We ran r²SCAN shifted to the HSE06 gap + SOC on K2CdBiH (P21/m) and found that its computed offset of the absorption onset above the band gap is 0.09 eV, its absorption threshold for vertical transitions at α = 10 μm⁻¹ is 1.68 eV, its 589 nm absorption coefficient due to k-conserving transitions is 25 per μm and its ideal solar cell efficiency η (thickness L = 0.5 μm, direct absorption) is 25.4 %.
We ran r²SCAN on FeCu2Al4 (I4/mmm) and found that its shear modulus G is 75.1 GPa, its elastic modulus is 186 GPa, its Poisson's ratio is 0.24, its volumetric mass density is 4.93 g cm⁻³, its bulk modulus is 119 GPa and its universal elastic anisotropy index is 0.48.